DFT results

Cs4Au2AsBi [Amm2] was studied in DFT (r2SCAN), where its calculated widest gap near the Fermi level equals 1.261 eV and its calculated gap between filled and empty levels equals 1.261 eV.
Within hybrid DFT (HSE06), a bromine substitutional on oxygen (BrO) in zinc aluminate spinel [Fd-3m, #227] (1 out of 16) is found to have a calculated widest gap near the Fermi level of 4.376 eV and a calculated gap between filled and empty levels of 0.000 eV.